DFT results

When an N atom (in H3N2; bonded to 2 H and N, and to Cu of the surface) of the adsorbed product of the step N2H4 → NHNH2* + H* (N2H4 dissociates at a bond to H) on Cu(100) (clean surface) (θ = 0.99 nm⁻²) is calculated with r²SCAN on r²SCAN+rVV10 geometries (remark: the product may have lower forms), the Bader atomic charge q(N) in the electronic ground state is -0.81 e, the q_Bader(N) with the core hole (hole charge included) is -0.99 e and the screening electrons gained by the adsorbate with the core hole (Bader count, which overstates charge transfer) is 0.54.